According to PBEsol on rescaled r²SCAN geometries, a free-standing [010] NW (diameter 0.77 nm) of AlCu$_3$ in Pmmn (a shorter than b, 20 atoms per repeat, as Al$_5$Cu$_{15}$) has a g(E$_F$), electronic density of states per atom at the Fermi level of 0.489 states/(eV atom). At the r²SCAN on PBEsol geometries level, randomly placed Zn atoms on Ir sites in Ir in Fm-3m (2.9 per 100 lattice sites) shows a g(E$_F$), electronic density of states per atom at the Fermi level of 0.84 states/(eV atom). At the LDA on PBEsol geometries level, random substitution of hafnium by tungsten in HfN in Fm$\bar{3}$m (24% of Hf sites, equivalent to 12.0 per 100 total lattice sites) shows a g(E$_F$), electronic density of states per atom at the Fermi level of 0.26 states/(eV atom). According to r²SCAN on PBEsol geometries, random substitution of tungsten by copper in WC in P$\bar{6}$m2 (24% of W sites, equivalent to 11.8 per 100 total lattice sites) has a g(E$_F$), electronic density of states per atom at the Fermi level of 0.30 states/(eV atom). According to LDA on PBEsol geometries, random substitution of molybdenum by tantalum in Mo in Im$\bar{3}$m (concentration of 6.0 per 100 host sites) has a g(E$_F$), electronic density of states per atom at the Fermi level of 0.52 states/(eV atom).